Task: estimate the HSE06 hybrid DFT result for the $\mathrm{Mg_{Au}}$ defect in Na$_{3}$AuO$_{2}$ (space group P4$_{2}$/mnm, tetragonal) (1 in 8).
Answer: a 9.714 angstrom, cell parameter along the c axis 4.573 angstrom, average distance from the impurity site to the 2 nearest atoms 1.861 angstrom and volume change per atom 0.092 %

Task: estimate the r2SCAN+D3(BJ)-ATM result for V (space group Pm$\bar{3}$n, cubic).
Answer: DOS within ~0.2 eV of E$_{F}$ 1.145 states/eV per atom

Q: What does r2SCAN meta-GGA give for a neutral Cs interstitial in Cs2HgI4 (space group P21) (28-atom cell, from the pure elements) (remark: doubtful: it includes the strain energy of another functional's geometry)?
A: The formation energy is -0.79 eV.

Q: What does MACE-MPA-0 (machine-learned potential) give for the $\mathrm{Ca_{Ba}}$ defect (14-fold site) in Ba$_{3}$Ag$_{2}$ (space group R$\bar{3}$, rhombohedral) (1 in 18)?
A: The energy of substitution is -0.12 eV.

Task: estimate the r2SCAN meta-GGA result for the (101) surface plane of V$_{8}$Ru (space group I4/mmm, tetragonal) (8.4 Å film).
Answer: DOS within ~0.2 eV of E$_{F}$ 1.179 states/eV per atom

Task: estimate the TASK result for Ca2AsI (space group R-3m).
Answer: calculated maximum gap around the Fermi energy 2.599 eV and calculated occupied-unoccupied gap 2.599 eV

Task: estimate the TM result for As substituting for N (site 2 of 2) in Hf8Al2C3N3 (space group P-3m1) (1 in 9) (remark: doubtful: it includes the strain energy of another functional's geometry).
Answer: energy of substitution 4.30 eV

Q: What does GGA-PBEsol give for MnB$_{3}$ (space group C2/m, monoclinic)?
A: The DOS within ~0.4 eV of E$_{F}$ is 0.350 states/eV per atom, the spin polarization near the Fermi level is -2.37 %, the G$_{Hill}$ is 165.4 GPa, the polycrystalline Young's modulus (Hill) is 414.1 GPa, the maximum site-projected spin moment is 0.843 μB and the Hill-averaged Poisson ratio is 0.252.

Q: What does HSE06 hybrid DFT give for MgCdTe$_{2}$ (space group Pmc2$_{1}$, orthorhombic)?
A: The a is 4.614 angstrom, the lattice constant b is 7.959 angstrom, the cell parameter along the c axis is 7.528 angstrom, the density is 4.707 g/cm³, the mean distance to the closest neighbouring atom is 2.809 angstrom and the shortest nearest-neighbor distance is 2.798 angstrom.

Q: What does r2SCAN meta-GGA give for the (100) surface plane of Ti$_{3}$In (space group I4/mmm, tetragonal) (8.0 Å film)?
A: The calculated band-gap energy is 0.00 eV.

Q: What does HSE06 hybrid DFT give for TaIrCuNi$_{3}$ (space group R3m, rhombohedral)?
A: The V/N is 12.1 Å³/atom.

Task: estimate the r2SCAN meta-GGA result for the (111) surface plane of Y$_{6}$Al$_{2}$N (space group Fm$\bar{3}$m, cubic) (11.0 Å film).
Answer: electron work function 3.54 eV

Q: What does GGA-PBEsol give for the (100) surface of CrIr2Rh (space group I4/mmm) (3.8 Å film) (remark: doubtful)?
A: The total magnetic moment per atom is 0.04 μ_B/atom.

Q: What does HSE06 hybrid DFT give for Zn$_{2}$Al$_{3}$MnS$_{8}$ (space group R$\bar{3}$m, rhombohedral)?
A: The maximum site-projected spin moment is 4.091 μB.

Task: estimate the r2SCAN meta-GGA result for FrNa$_{2}$Li$_{2}$CuP$_{2}$ (space group C2/m, monoclinic).
Answer: formation enthalpy -0.47 eV/atom

Task: estimate the GGA-PBEsol result for FeRu$_{2}$Ni$_{2}$Cu (space group C2, monoclinic) (remark: not the ground state).
Answer: average distance between Ru and its 12 nearest neighbours 2.543 angstrom and average distance between Fe and its 12 nearest neighbours 2.541 angstrom

Q: What does r2SCAN+D3(BJ)-ATM give for BeHg$_{2}$Te$_{3}$ (space group P3m1, trigonal)?
A: The formation enthalpy is -0.18 eV/atom.

Q: What does HISS give for the $\mathrm{W_{Ti}}$ defect in TiNi$_{2}$ZnAl$_{4}$ (space group C2/m, monoclinic) (1 in 4)?
A: The DOS within ~0.4 eV of E$_{F}$ is 0.224 states/eV per atom.

Q: What does GFN1-xTB (tight binding) give for Al$_{5}$Ga$_{3}$As$_{6}$Sb$_{2}$ (space group Cm, monoclinic)?
A: The V/N is 23.3 Å³/atom.

Q: What does HSE06 hybrid DFT give for NaLiMnI$_{3}$Br (space group P1, triclinic)?
A: The harmonic mean of the directional hole effective masses is 1.224 m_e, the G$_{Hill}$ is 2.64 GPa, the polycrystalline Young's modulus (Hill) is 7.06 GPa, the maximum site-projected spin moment is 4.568 μB, the energy of mixing ΔE$_{mix}$ (reference states: NaLiMnI$_{4}$ and NaLiMnBr$_{4}$, both in space group I$\bar{4}$) is 1.001 meV/atom and the Hill-averaged Poisson ratio is 0.336.

Task: estimate the HSE06 hybrid DFT result for the $\mathrm{Hf_{Ta}}$ (q = 0) defect (site 1 of 2) in HfZr$_{3}$Ta$_{2}$N$_{6}$ (space group Cm, monoclinic) (36-atom cell, from the pure elements) (remark: doubtful: it includes the strain energy of another functional's geometry).
Answer: formation energy -1.19 eV

Q: What does GGA-PBEsol give for the (11$\bar{2}$0) surface plane of Co$_{4}$Pd$_{2}$Ni (space group R3m, rhombohedral) (6.4 Å film)?
A: The γ$_{surf}$ is 2.20 J/m^2.

Task: estimate the OFR2 result for Sr substituting for Na in Na2UO4 (space group Pbam) (1 in 8).
Answer: total spin moment m$_{s}$ of the cell 1 μB and maximum site-projected spin moment 0.293 μB

Q: What does DFT-LDA give for Ti$_{4}$RhPd (space group P4/mmm, tetragonal)?
A: The DOS within ~0.2 eV of E$_{F}$ is 0.710 states/eV per atom.